Calculated properties

* In4BSb5 [Cm], Cd_In defect (site 1 of 2), 1 out of 12: PBEsol substitution energy 0.3 eV
* Hf3TiSe4Te4 [P3m1], Ta substituting for Hf (next to 3 Se and 3 Te), 1 in 9: rMS-RPBEl (remark: doubtful: it includes the strain energy of another functional's geometry) substitution energy 2.0 eV